1. vanadium–gallium neutral-atom pair in isolation, lowest electronic state found, relative to the separated-atom limit: scalar-relativistic PBE0 (remark: not checked against measurements) V(r = 2 Å) -0.097 eV, V(r = 2.2 Å) -1.039 eV
2. ferroelectric o-phase (Pca21) HfO₂ (001) layer between two grounded Pd (111) contacts, 8 cation layers, mismatch taken up by straining the fcc Pd, abrupt interfaces, no domain walls, P = 0 taken at cubic fluorite: r2SCAN+rVV10 (remark: not checked against measurements; the electrode is strained by up to 5.3%; an electrode reconstructed) out-of-plane polarization at the film center normalized to the bulk value 111 %
3. InGaZnO₄ with an amorphous structure, O atom (bonded to 2 Ga and 2 Zn; 3.90 Å from the defect) at an O vacancy holding one H (charge -1; as H on metal; the missing O was bonded to 2 Ga and 1 Zn; nearest metals Zn at 1.6 Å, Ga at 1.8 Å, Ga at 1.9 Å, Zn at 3.2 Å and In at 3.3 Å): HSE06 on r2SCAN geometries (remark: such values missed their lab check; a learned potential made the glass; it may ionize in a larger cell; metals trap two of the electrons, and in HSE06 such forms are almost never as stable as charge +1) electric quadrupole coupling constant C_Q of the O-17 nucleus -1.64 MHz
4. acetone adsorbed on amorphous SiO2 with 2.1 OSiMe3 and 2.1 OH per nm², coverage 0.69 per nm², intact: RPBE-D3//r2SCAN+rVV10 (remark: not checked against measurements; distant slab atoms move, so it may depend on the cell's size; one small patch, and a learned potential made the glass; the surface is metastable, as it has a lower form; at best metastable, as a reacted form is lower in r2SCAN+rVV10) adsorption energy, negative when adsorption is favourable -0.60 eV